Computed values

gas-phase reaction SiCl3(CH2CH2CH3) + Si(NH2)4 → Si(NH2)3(NHSiCl2(CH2CH2CH3)) + HCl, second reactant: a molecular model of an amino group; surface modeled: silicon nitride; ωB97X-D3(BJ); transition-state entropy at 298 K and 1 bar (relative to the separated reactants, singlet path, step 2 of 2): -178.4 J/(mol K); zero-point contribution to the transition-state enthalpy (relative to the separated reactants, singlet path, step 2 of 2): -4.8 kJ/mol
the gas-phase ligand exchange GaF3 + BH3 → GaHF2 + BH2F; ωB97X-D3(BJ); transition-state entropy at 298 K and 1 bar (relative to the separated reactants, singlet path, step 2 of 2): -134.5 J/(mol K); zero-point contribution to the transition-state enthalpy (relative to the separated reactants, singlet path, step 2 of 2): 8.5 kJ/mol